{"formula": "NaFe2Ge3O9", "sg": "P-1", "xc": "PBE+U", "volume [Å³/atom]": 13.0}